First-principles data

compound  case  theory  remark  result
amorphous SiO2 with a surface OH density of 4.1 nm⁻²  band of the rock of CH3 bonded to Si (the highest in wavenumber of 3 such; 2 modes per cell) at the reacting site before the step O-H* + O-SiMe2(NMe2)* → (O)2SiMe2* + HNMe2 (earlier: SiMe2(NMe2)2 binds at O-H and loses NMe2 as HNMe2), cell area 1.5 nm²  r2SCAN+rVV10  such values missed their lab check in r2SCAN+rVV10; one small patch, and a learned potential made the glass  harmonic vibrational frequency of the band's lowest mode 838 cm^-1; harmonic vibrational frequency of the band's highest mode 853 cm^-1; harmonic vibrational wavenumber for light polarised along the surface normal 853 cm^-1; harmonic IR band position for light polarized parallel to the surface 840 cm^-1
otherwise H-covered Si(110)  band of the bend of SiH bonded to three Si (6 modes per cell) at the reacting site before the step SiHCl3(g) → SiHCl2* + Cl* (at two bonded surface atoms (bare Si and bare Si)), 1.3 nm² cell  r2SCAN+rVV10  -  harmonic vibrational frequency of the band's lowest mode 612 cm^-1; harmonic vibrational frequency of the band's highest mode 641 cm^-1